First-principles data

DFT (PBEsol) predicts that migration of the C_{O}–V_{O} pair in wurtzite BeO (path: the lowest for long-range travel within one plane, charge -2) (remark: a rival form or path lies close; not checked against measurements) has a ΔP_min, lowest principal value of the transition-state elastic dipole tensor less the orientational average of the ground-state one (P > 0 for expansion) of 0.2 eV, an intermediate principal value of the saddle-point elastic dipole tensor relative to the orientation-averaged ground state (positive = expansive) of 9.0 eV and a ΔP_max, largest principal elastic dipole of the transition state after subtracting the orientation-averaged ground-state dipole (positive for dilatation of the crystal) of 16.2 eV.
rev-vdW-DF2//r2SCAN+rVV10 gives the reaction NH3(g) → N(surface) + 3/2 H2(g) on N-covered Al(100) at a coverage of 6.3 N atoms/nm², starting from the clean surface (in-plane supercell area: 1.27 nm2) (remark: r2SCAN+rVV10 missed its lab check; a rebuilt layer, which a real surface needn't reach) an average reaction energy from zero to this coverage of -1.04 eV.
r2SCAN ΔSCF on r2SCAN+rVV10 geometries gives an O atom (in Cl2MoO2; bonded to Mo, and to Ga of the surface) of reacted MoO2Cl2 (turned into Cl2FMoO2 (with F from the slab, on F and Ga)) on GaN(10-10), with one F on each top Ga and one H on each top N (adsorbate coverage of 1.01 per nm²) (remark: not checked against measurements; other products may be lower) an O 1s BE shift (reference: O attached to Mo in MoO₂Cl₂ vapor) of -1.37 eV, an initial-state contribution to the O 1s core-level shift relative to O bonded to Mo in gas-phase MoO₂Cl₂ of 0.02 eV and an electronic relaxation part of the oxygen 1s XPS shift, referenced to O attached to Mo in MoO₂Cl₂ vapour of -1.39 eV.
r2SCAN+rVV10 predicts that a bilayer of HfSSe (S-Hf-Se from the bottom) on HfSSe (Se-Hf-S from the bottom) sliding from AcB CbA to AcB AcB stacking (stacking listed bottom to top, anions in uppercase) (remark: not checked against measurements) has a peak interlayer shear stress (out of AcB AcB stacking) of 402 MPa.
HSE06 hybrid DFT gives polar orthorhombic (Pca21) ZrO2 with C on 3.12% of the anion sites and compensating vacancies on 3.12% of the O sites (stress-free, Zr32C2O60 cell, single domain, axis 1 the long one and 3 along the polarization as counted from fluorite) (remark: not checked against measurements) a piezoelectric charge coefficient (d33) of -0.3 pm/V, a piezoelectric charge coefficient (d31) of -2.0 pm/V, a piezoelectric charge coefficient (d32) of -2.2 pm/V, a piezoelectric charge coefficient (d15) of -1.4 pm/V, a piezoelectric charge coefficient (d24) of 10.9 pm/V and a d33,f piezo coefficient of a clamped thin film (c-axis direction) of -1.52 pm/V.
DD-r2SCAN + one-dimensional multiphonon theory with HSE06 coupling predicts that a vacancy on the In sublattice (VIn) in ZnGaInO₄ in P2/m (ordered cation arrangement, at the In site with 6 O nearest neighbours, mean distance 2.19 Å, net magnetization 1 μB in charge state 0 and 2 μB in charge state -1, metastable structure in charge state 0) (remark: may be a broken-symmetry spin state; one charge is never the lowest (negative U); the carrier's state changes on the way, so the curve is extrapolated; from an extrapolated curve; such values missed their lab check badly, and real capture can be far faster) has a σ_n(T = 300 K) for direct multiphonon capture of an electron at a defect of charge 0 of 7.1e-20 cm².
DFT (PBEsol) predicts that the band of the Si-O stretch of OH bonded to Hf and Si (one mode per cell) at the reacting site after the step O-HfBr3* + NH3 → O-HfBr2(NH2)* + HBr (earlier: HfBr4 binds at O-H and loses Br as HBr) on α-cristobalite SiO₂(101) surface with 4.9 single silanol groups per nm² (slab model with a cell area of 1.6 nm²) (remark: such values missed their lab check in r2SCAN+rVV10; another conformer than in r2SCAN+rVV10; the product may have lower forms) has an ω_harm of 810 1/cm.
TASK gives H_i in the interfacial region of Si₃N₄ on Si(111) (site in a-Si₃N₄ at 0.9 Å from interface no. 1, coordinated by 1 N in the +1 state and by 1 N in the -1 state) (remark: one site in one model; a metastable level in HSE06; the H stays a proton, with its electrons on the stack's own atoms; the same calculation in HSE06 missed its lab check) a (0/-1) charge transition level above the Si VBM of 0.59 eV.
PBEsol on r2SCAN geometries predicts that In diffusion by exchange with a vacancy in MoP in P-6m2 (substitutional on the Mo site, paired with a Mo vacancy, chemical potentials limited by the elemental phases or spontaneous vacancy formation, competing compounds neglected) (remark: the same calculation in r2SCAN missed its lab check; a structure wasn't relaxed in its final electronic state; a saddle isn't fully relaxed; diffusion in real samples may be far faster) has an activation energy for diffusion including vacancy formation in the molybdenum-rich limit of 6.15 eV and an activation energy for diffusion including vacancy formation in the phosphorus-rich limit of 4.62 eV.
r2SCAN+rVV10 gives the band of the symmetric Ru-Si stretch of SiH bonded to three Ru (mixed with the wag of H bonded to Ru and Si; one mode per cell) at the reacting site before the step Cl* + SiH3* → SiH3Cl (earlier: SiH3Cl dissociates at its bond to Cl) on bare Ru(0001) (1.0 nm² cell) a ⟨d⟩ of the stretching bonds of 2.361 Å, a bond-parallel Cartesian force constant k_∥ between the two bonded atoms of 7.3 eV/Å² and a proportion of the band due to the named motion of 58 %.
HSE06 hybrid DFT predicts that Cl at an interstitial site (Clᵢ) in polar orthorhombic ZrO₂ (remark: a lower state may be missing; the guest may have taken a host atom's site; a charge may not be stable; the carriers may be the host's own; the host's gap may be too narrow; this method missed its lab check) has a triple acceptor level (3-/2-) above E_v of 5.15 eV and a triple acceptor level (3-/2-) below E_c of 0.38 eV.
TASK predicts that an O vacancy in the interfacial region between HfO₂ and the Ga-terminated GaAs(001) substrate (0.4 Å into the amorphous HfO2 from interface 2, the lower cation-terminated (001) face of GaAs against HfO2, at a site bonded to 2 Ga + 1 Hf) (remark: one site in one model; shallow levels aren't counted) has a charge state stable throughout the band gap of GaAs of 0.00 e.
LC-ωPBE-D3(BJ)/SMD//B3LYP-D4 gives the aqueous reaction H2O2 + H16GeO2Si9 (SMILES O[Si]1(O)[SiH]2[SiH2][SiH]3[SiH2][SiH]([SiH2]2)[SiH2][GeH]1[SiH2]3) → H2O + H16GeO3Si9 (SMILES O[Si]1(O)[O][GeH]2[SiH2][SiH]3[SiH2][SiH]([SiH2][SiH]1[SiH2]3)[SiH2]2) (solutes in molecular (undissociated) form, 1 M in pure water, implicit solvation only) (remark: checked against only a few measurements) a Gibbs free energy of reaction at 25 °C of -438.0 kJ/mol.
B3LYP-D4/C-PCM predicts that Zn–O bond scission in Zn(OH)(H₂O)₂–OZn(OH)(H₂O)₂ by the H₂PO₄⁻ ion in water (cluster model of In-, Ga-, Zn- or Sn-based oxides like IGZO or ITO) (3 additional explicit water molecules, 1 M etchant, pathway in which the metal first binds the incoming group) (remark: this method missed its lab check; the metal has fewer neighbors than in many solids, so may react far more easily than its film; the metal may hold too few waters; ωB97M-V's barriers on metals are below measured ones; forms with a further bridge, which can be much lower, were left out) has a Gibbs free energy at 25 °C of the upper point relative to the lower point (points taken from the ωB97M-V barrier) of 19.6 kJ/mol.
r2SCAN meta-GGA predicts that Cu diffusion along the Σ5 (310)[001] symmetric tilt grain boundary in fcc Ir (remark: this method missed its lab check) has a diffusion barrier of the Cu_IrV_Ir pair along [001] of 1.52 eV, a diffusion barrier of the Cu_IrV_Ir pair along [1-30] of 1.52 eV, an E_m of the Cu interstitial/interstitialcy along [001] of 1.81 eV and an E_m of the Cu interstitial/interstitialcy along [1-30] of 1.75 eV.
r2SCAN meta-GGA gives the B-Si pair (BAl–SiAl) in wurtzite AlN in P6₃mc (C1 geometry, q = 0) an average B–N bond length over 3 bonds to the defect B of 1.602 Å, a defect bond length d_Si-N (shortest) of 1.690 Å and a total spin magnetic moment of 1 Bohr magnetons.
HSE06 ΔSCF on r2SCAN+rVV10 geometries gives a surface Zn atom (bonded to 4 O; 1.2 Å below the adsorbate-free surface's top heavy atom; one of 3 alike) beside reacted B2H6 (rearranged) on hydroxylated wurtzite ZnO(0001), with 5.6 bridging OH per nm² (coverage 0.92 per nm²) (remark: its lab check passed, but had no case like this; the slab has an unscreened polarization field; the slab's own field lowers the top's lines by roughly 0.2 eV against the substrate's; other products may be lower) an E_B(Zn 2p3/2) − E_B(substrate Zn 2p3/2) of 0.53 eV.
r2SCAN ΔSCF gives the Re-vacancy pair (ReMo–VS) in molybdenite (MoS₂) in P6₃/mmc (2H polytype, at the measured lattice, charge +1, atom: S with 1 Re at 2.37 Å and 2 Mo at 2.40 to 2.41 Å, 2.4 Å from the defect) (remark: such values missed their lab check, which had only other elements; less sure, as charge may have moved towards the hole) a S 2p core-electron binding energy shift (ΔCEBE) relative to the pristine lattice of 0.66 eV and a final-state contribution to the S 2p core-level shift relative to the perfect crystal of -0.05 eV.
r2SCAN+rVV10 predicts that the etch step (*N)SiF3 + HF(g) + HF(g) → *NH + HF(g) + SiF4(g) (HF breaking the last Si-N back bond, with a second HF as the proton's relay; once the site has reacted with 2 HF) on amorphous Si3N4 with 4.3 NH2 and 4.3 NH per nm² (at the Si that starts bonded to F at 1.57, F at 1.58, F at 1.59 and N at 1.68 Å, whose 1.68 Å bond breaks, 1.16 nm² cell) (remark: this method missed its lab check on barriers; a barrierless path may exist; a higher saddle may lie on the way; its edge-sharing tetrahedra may be unusually reactive; one patch of a glass that a learned potential made; one site of one small amorphous model; the by-product is still bonded; the reference surface relaxed to a lower form; the saddle covers only a later part of the step; the saddle covers only part of the step; the surface is metastable, as it has a lower form) has a reverse barrier height measured from the adsorbed product state of 0.56 eV.
harmonic transition-state theory on RPBE//rev-vdW-DF2 predicts that the reaction HfCp2Cl2* + SiH3* → HfCp2Cl* + SiH3Cl* on Si-terminated HfSi(210) (axes b < c < a) (remark: only an estimate, as no saddle converged) has a log10 of the forward rate constant in s⁻¹ at 200 °C, per site at unit coverages of -4.5, a log10 of the forward rate constant in s⁻¹ at 300 °C, per site at unit coverages of -1.7, a log10 of the forward rate constant in s⁻¹ at 400 °C, per site at unit coverages of 0.4 and a log₁₀(k_−1/s⁻¹), reverse step, per site with θ = 1 for each reacting adsorbate, T = 300 °C of 5.8.
ωB97M-V/SMD//B3LYP-D4 with no outer waters gives the aqueous conversion of [Hg(C3H3O4)(H2O)4]⁺ (distorted trigonal bipyramidal, singlet, ligand bound by 1 carboxyl O, protonated at carboxyl O) to [Hg(C3H3O4)(H2O)5]⁺ (octahedral, singlet, ligand bound by 1 carboxyl O, protonated at carboxyl O) (balanced by liquid water; ligand, in any protonation state: malonate) (remark: not checked against measurements) a standard Gibbs free energy change at 25 °C of 6.9 kJ/mol.
B3LYP-D4/C-PCM gives the Si–O scission in SiF₃–OAl(OH)₃⁻ by HF in aqueous solution (cluster model for Al-bearing silicate) (3 additional explicit water molecules, 1 M etchant, associative mechanism) (remark: this method missed its lab check; the metal has fewer neighbors than in many solids, so may react far more easily than its film; the metal may hold too few waters; forms with a further bridge, which can be much lower, were left out) a Gibbs free energy at 25 °C of the upper point relative to the lower point (points taken from the ωB97M-V barrier) of 32.1 kJ/mol.
B3LYP-D4/C-PCM predicts that INT1 of the H₃O⁺-assisted cleavage of the Si-N bond by HF in the Si₃N₄ cluster model Si(NH₂)₃-NHSiF₃ in water (3 further explicit waters, etchant at 1 mol/L, its parts already together, associative path; at this point: adduct) has a length of the new Si-F bond of 1.764 Å.
r2SCAN-D4/SMD//B3LYP-D4 predicts that Ge–O bond cleavage by F⁻ in the germanium silicate cluster model GeF₃-OSi(OH)₃ in aqueous solution (3 additional explicit water molecules, 1 M etchant, associative mechanism) (remark: this method missed its lab check) has a free energy of the pre-reaction complex with respect to the isolated reactants at 25 °C of 1.1 kJ/mol, a Gibbs free energy at 25 °C of adduct intermediate Int1 referenced to the infinitely separated reactants of -86.2 kJ/mol, a ΔG‡(TS2) with respect to the separated reactants for Ge–O bond formation at 25 °C of -65.7 kJ/mol, a G_rel of intermediate 2 (adduct, 25 °C, reference: reactants at infinite separation) of -101.5 kJ/mol, a G(TS3, 2 H transfers) − ΣG(isolated reactants) at 25 °C of -76.0 kJ/mol and a Gibbs energy of the third reaction intermediate (adduct) minus the summed Gibbs energies of the individual reactants at 25 °C of -83.8 kJ/mol.
HISS gives substitutional carbon (C_O) with additional hydrogen near the a-HfO₂/a-InGaZnO₄ heterointerface (6.7 Å into the a-InGaZnO₄ from interface 1) (remark: one site in one model; the glass itself may hold the carrier; the passivant doesn't stay bonded at the defect; a nearby site is lower; a lower state of another sort isn't counted; includes a wider rearrangement of the stack; an unsure charge correction; the same calculation in HSE06 missed its lab check) a thermodynamic charge-state transition energy (+7/-1) measured from the valence band top of amorphous InGaZnO₄ of 3.21 eV.
r2SCAN meta-GGA gives Sc diffusion by exchange with a vacancy in Ni₃Si in Pm-3m (starting from Sc_Ni + V_Ni, lowest-energy pair with Sc moved to the Si site) a QTAIM charge of Sc in the ground-state configuration of 1.50 e, a local magnetic moment on Sc in the most stable configuration of 0 Bohr magnetons, a defect-induced volume change upon relaxation, lowest-energy state of 5.0 Å3, a shortest Sc-Ni distance in the lowest-energy state of 2.36 Å and a shortest Sc-Si distance in the lowest-energy state of 2.77 Å.
PBEsol ΔSCF on HSE06 geometries predicts that an O atom (bonded to 1 Al at 1.74 Å and 2 Hf at 2.09 to 2.32 Å; 2.6 Å from the defect's centre; 1.0 Å into the amorphous HfO2 from the interface) at an O vacancy with added H (charge -1; 0.3 Å into the amorphous HfO2 from the interface) in a stack of a-HfO₂/a-Al₂O₃ stack (remark: atoms' shifts narrowly missed their lab check; one small model of the interface; includes a wider rearrangement of the stack) has an O 1s chemical shift from the average binding energy in the bulk-like region of the amorphous HfO₂ in the absence of the defect of 0.11 eV, an oxygen 1s chemical shift excluding final-state screening, referred to the average photoemission line inside the amorphous HfO₂ film without the defect of -0.21 eV and an O 1s final-state shift, referenced to the mean peak position in the interior of the pristine amorphous HfO₂ of 0.32 eV.
transition-state theory on r2SCAN+rVV10 predicts that the reaction O-H* + ZnEt2 → O-ZnEt* + C2H6 (first ligand exchange) on hydroxylated m-HfO₂(-111) (2.3 terminal OH, 2.3 bridging OH and 2.3 H₂O per nm²) (1.31 nm² simulation cell) (remark: this method missed its lab check on barriers; other bonds change too) has a common logarithm of the rate constant in s⁻¹ for the adsorbed reactant to cross the barrier at 100 °C of 7.0, a common logarithm of the rate constant in s⁻¹ for the adsorbed reactant to cross the barrier at 200 °C of 8.4, a common logarithm of the rate constant in s⁻¹ for the adsorbed reactant to cross the barrier at 300 °C of 9.4 and a common logarithm of the rate constant in s⁻¹ for the adsorbed reactant to cross the barrier at 400 °C of 10.0.
r2SCAN meta-GGA gives Sc:HfO₂ in the antipolar Pbca phase, 12.5 cation% Sc, with compensating V_O on 3.12% of O sites (coherent with the (001) plane of the polar phase at +2% biaxial strain, in its own most stable orientation, one SQS supercell (Hf₂₈Sc₄O₆₂)) (remark: not checked against measurements) a shortest pseudocubic lattice parameter of 4.949 Å, a middle pseudocubic lattice parameter of 5.141 Å and a longest pseudocubic lattice parameter of 5.325 Å.
r2SCAN+rVV10//rev-vdW-DF2 predicts that Si₂H₆/IrSi(011) (b < a < c setting, Si-terminated) with 5.1 F/nm² preadsorbed (periodic surface cell of 1.57 square nanometres) (remark: the same calculation in rev-vdW-DF2 missed its lab check on clean surfaces; an adsorbed state may be short-lived; it may split as it lands) has an E_ad (negative = bound) of -0.87 eV.
ωB97X-D3(BJ) gives an intermediate of the gas-phase reaction Hf(N(CH3)2)4 + Si(NH2)4 → Hf(N(CH3)2)3(NH2) + Si(NH2)3(N(CH3)2) (singlet, with both the old and the new bonds; second reactant: a molecular model of an amino group; surface modeled: silicon nitride) an entropy relative to the separated reactants at 298 K and 1 bar of -237.6 J/(mol K), a Hf–N distance for the extra bond between the two reactants of 2.42 Å, a Mayer bond order (MBO) of the additional Hf–N bond linking the reactants of 0.39 and a q_Hirshfeld (first reactant fragment) of -0.06 e.
RPBE predicts that diffusion of the Al vacancy along the coincidence interface of NiAl(110) with N-terminated wurtzite AlN(000-1) (8:11 surface unit cells, twist angle 12.4°, in-plane strain in AlN of 3.7% and -2.7%) (remark: the same calculation in r2SCAN missed its lab check; an idealized interface) has a [001] migration barrier of 2.46 eV, a [1-10] migration barrier of 2.52 eV, a migration barrier along the easiest direction, referenced to bulk of 0.81 eV and a migration barrier in the easiest direction minus the bulk's, plus the segregation energy of -0.69 eV.